{"formula": "interstitial oxygen in amorphous InGaZnO4", "case": "at a site where it rests at charge 0 as a peroxide ion, with O bonded to Ga at 2.00 Å, Zn at 2.28 Å, and O bonded to Ga at 1.93 Å, Zn at 2.14 Å, In at 2.43 Å, Fermi level at the conduction band minimum, against ½O2", "xc": "HISS", "remark": "a learned potential made the glass; not checked against measurements, and a related check on crystals missed; one site in one model", "formation energy (charge -2) [eV]": -2.09}
{"formula": "H_i defect in amorphous In-W-Zn oxide, cation ratio In:W:Zn = 3:1:2", "case": "mean over sites, Fermi level at the conduction band minimum, against ½H2", "xc": "r2SCAN meta-GGA", "remark": "a learned potential made the glass; not checked against measurements; single trapped electrons weren't searched, and may be lower in hybrids", "formation energy (charge +1) [eV]": -0.52, "formation energy (charge -1) [eV]": -0.04, "formation energy (charge -1, counting only the hydride at -1) [eV]": 0.48}
{"formula": "H/NiSi2(111) (adatom, Si-terminated surface, preadsorbed Cl at 8.7 nm⁻²)", "case": "1.15 nm² cell", "xc": "optB88-vdW//rev-vdW-DF2", "remark": "the same calculation in rev-vdW-DF2 missed its lab check on clean surfaces; the surface itself rearranges", "formation energy (against H2(g)) [eV]": -0.06, "change in adsorption energy from the clean surface (positive if weaker) [eV]": 0.24}
{"formula": "N on O's site near the interface of SiO2 on Si3N4", "case": "0.3 Å into the amorphous SiO2 from interface 2, at a site bonded to 2 Si, Fermi level at the VBM of amorphous Si3N4, against N2 molecules and O2 molecules", "xc": "r2SCAN meta-GGA", "remark": "one site in one model; not checked against measurements", "formation energy (charge +1) [eV]": 7.22, "formation energy (charge 0) [eV]": 5.23, "formation energy (charge -1) [eV]": 5.12}
{"formula": "Zn_Si substitutional defect near the amorphous SiO2–amorphous InGaZnO4 interface, model 2", "case": "1.6 Å into the amorphous SiO2 from interface 2, at a site bonded to 4 O, Fermi level at the VBM of amorphous InGaZnO4, against hcp Zn and Si", "xc": "r2SCAN meta-GGA", "remark": "one site in one model; includes a wider rearrangement of the stack; not checked against measurements", "formation energy (charge -1) [eV]": 8.21}
{"formula": "C2H5 adsorbed on Rh(111) precovered with 3.0 CH2CHCH2 per nm²", "case": "1.01 nm² cell", "xc": "RPBE//rev-vdW-DF2", "remark": "the same calculation in rev-vdW-DF2 missed its lab check on clean surfaces", "formation energy (against CH4(g) and H2(g)) [eV]": 2.18, "change in adsorption energy from the clean surface (positive if weaker) [eV]": 0.43}
{"formula": "V_O near the HfO2/GaN(0001) interface", "case": "3.9 Å into the amorphous HfO2 from interface 2, the N face, (000-1), of GaN against HfO2, at a site bonded to 4 Hf, Fermi level at the VBM of GaN, against O2 molecules", "xc": "HISS", "remark": "one site in one model; not checked against measurements", "formation energy (charge +1) [eV]": 3.53, "formation energy (charge 0) [eV]": 6.60}
{"formula": "an O vacancy near the interface of amorphous HfO2 on monolayer WSe2", "case": "6.3 Å into the amorphous HfO2 from interface 1, at a site bonded to 3 Hf, Fermi level at the VBM of monolayer WSe2, against O2 molecules", "xc": "HSE06+D3(BJ)", "remark": "one site in one model; not checked against measurements", "formation energy (charge +1) [eV]": 4.53, "formation energy (charge 0) [eV]": 6.62}
{"formula": "CH2OH adsorbed on Ir(111) precovered with 2.9 PF3 per nm²", "case": "1.03 nm² cell", "xc": "rev-vdW-DF2", "remark": "this method missed its lab check on clean surfaces", "formation energy (against CH4(g), H2O(g) and H2(g)) [eV]": 0.70, "change in adsorption energy from the clean surface (positive if weaker) [eV]": -0.04}
{"formula": "OH on Ru/Si-terminated RuSi(110) (CsCl type) with 14.4 Si/nm² precoverage", "case": "0.97 nm² cell", "xc": "rev-vdW-DF2", "remark": "this method missed its lab check on clean surfaces; the surface itself rearranges; an adsorbed state may be short-lived", "formation energy (against H2O(g) and H2(g)) [eV]": -0.98, "change in adsorption energy from the clean surface (positive if weaker) [eV]": -0.58}
{"formula": "Hf(N(CH3)2)3(NH2)Cp adsorbed on Hf/N-terminated HfN(100)", "xc": "rev-vdW-DF2", "remark": "this method missed its lab check", "formation energy (against Hf(s), CH4(g), NH3(g) and H2(g)) [eV]": 4.97}
{"formula": "Ru(cymene) adsorbed on Ru(10-15) precovered with 8.9 O per nm²", "case": "1.69 nm² cell, cymene: p-cymene", "xc": "optB88-vdW//rev-vdW-DF2", "remark": "the same calculation in rev-vdW-DF2 missed its lab check on clean surfaces; the layer has a lower arrangement that the search missed; the search may have missed a lower arrangement of the layer", "formation energy (against Ru(s), CH4(g) and H2(g)) [eV]": 5.93}
{"formula": "CH2CHCH adsorbed on Si-terminated IrSi(011) (b < a < c) precovered with 15.3 Si nm⁻²", "case": "1.57 nm² cell", "xc": "r²SCAN+rVV10//rev-vdW-DF2", "remark": "the same calculation in rev-vdW-DF2 missed its lab check on clean surfaces; the surface itself rearranges; an adsorbed state may be short-lived; the layer is metastable", "formation energy (against CH4(g) and H2(g)) [eV]": 2.60, "change in adsorption energy from the clean surface (positive if weaker) [eV]": 0.11}
{"formula": "SiH3SiHSiH3 adsorbed on Si-terminated C54-TiSi2(111) precovered with 5.9 I per nm²", "case": "1.36 nm² cell", "xc": "RPBE//rev-vdW-DF2", "remark": "the same calculation in rev-vdW-DF2 missed its lab check on clean surfaces; the surface itself rearranges; the layer rearranges into a higher form than its reference, and a lower one may exist; the layer has a lower arrangement that the search missed", "formation energy (against SiH4(g) and H2(g)) [eV]": 1.74, "change in adsorption energy from the clean surface (positive if weaker) [eV]": 1.48}
{"formula": "CH2CCH* on tetragonal MoSi2(110) (Mo/Si termination)", "xc": "r²SCAN+rVV10//rev-vdW-DF2", "remark": "the same calculation in rev-vdW-DF2 missed its lab check", "formation energy (against CH4(g) and H2(g)) [eV]": 3.00}
{"formula": "In_i point defect near the interface of a-Al2O3 on a-InGaZn4O7", "case": "4.6 Å into the amorphous Al2O3 from interface 1, bonded to 5 O at charge +3, bonded to 1 Al + 3 O at charge +1, Fermi level at the VBM of amorphous InGaZn4O7, against tetragonal In", "xc": "r2SCAN meta-GGA", "remark": "one site in one model; not converged with the cell's size; not checked against measurements", "formation energy (charge +2) [eV]": -1.52}
{"formula": "WBr* on Si-terminated tetragonal WSi2(112) precovered with 14.5 Si*/nm²", "case": "1.24 nm² cell", "xc": "rev-vdW-DF2", "remark": "this method missed its lab check on clean surfaces; the surface itself rearranges; the layer rearranges into a lower form than its reference; the search may have missed a lower arrangement of the layer", "formation energy (against W(s), HBr(g) and H2(g)) [eV]": -0.84, "change in adsorption energy from the clean surface (positive if weaker) [eV]": 0.30}
{"formula": "Al(CH3CH(CH2)CH3)(EtCp) adsorbed on Al-terminated Ni2Al3(10-11)", "xc": "rev-vdW-DF2", "remark": "this method missed its lab check; an adsorbate's ring lies on the surface, and has nearly left its metal", "formation energy (against Al(s), CH4(g) and H2(g)) [eV]": 7.89}
{"formula": "Al(N(CH3)2)(Me-amd) adsorbed on Al-terminated NiAl(100)", "case": "Me-amd: N,N'-dimethylacetamidinate", "xc": "optB88-vdW//rev-vdW-DF2", "remark": "the same calculation in rev-vdW-DF2 missed its lab check", "formation energy (against Al(s), CH4(g), NH3(g) and H2(g)) [eV]": 1.74}
{"formula": "SiHCl2 on the Si-terminated (10-12) surface of TaSi2 precovered with 17.7 Ta/nm²", "case": "1.53 nm² cell", "xc": "RPBE//rev-vdW-DF2", "remark": "the same calculation in rev-vdW-DF2 missed its lab check on clean surfaces; an adsorbed state may be short-lived; the layer has a lower arrangement that the search missed", "formation energy (against HCl(g), SiH4(g) and H2(g)) [eV]": -3.10}
{"formula": "interstitial H near the interface of ZrO2/SiO2 on Si(001)", "case": "0.7 Å into the amorphous SiO2 from interface 2, the first interface of SiO2 with ZrO2, bonded to 1 O at charge +1, bonded to 2 Zr at charge -1, Fermi level at the VBM of Si, against H2 molecules", "xc": "HISS", "remark": "one site in one model; its depth differs with its charge; not checked against measurements", "formation energy (charge -1) [eV]": 0.94}
{"formula": "AlH2(N(CH3)3) adsorbed on Al/Cu-terminated η2-CuAl(001) (axes b < c < a)", "xc": "r²SCAN+rVV10//rev-vdW-DF2", "remark": "the same calculation in rev-vdW-DF2 missed its lab check", "formation energy (against Al(s), CH4(g), NH3(g) and H2(g)) [eV]": 1.07}
{"formula": "O vacancy near the monoclinic-ZrO2(001)/amorphous-SiO2 interface", "case": "1.8 Å into the monoclinic ZrO2 from interface 2, at a site bonded to 3 Zr, Fermi level at the VBM of monoclinic ZrO2, against O2 molecules", "xc": "HISS", "remark": "one site in one model; not checked against measurements", "formation energy (charge +1) [eV]": 2.00, "formation energy (charge 0) [eV]": 6.82, "formation energy (charge -1) [eV]": 12.83, "formation energy (charge -2) [eV]": 18.94}
{"formula": "interstitial O near the interface of amorphous HfO2 on amorphous In3GaZn2O8", "case": "5.1 Å into the amorphous HfO2 from interface 1, bonded to 2 Hf + 1 O at charge 0, bonded to 3 Hf at charge -2, Fermi level at the VBM of amorphous In3GaZn2O8, against O2 molecules", "xc": "r2SCAN meta-GGA", "remark": "one site in one model; not checked against measurements", "formation energy (charge 0) [eV]": 0.61, "formation energy (charge -2) [eV]": 1.07}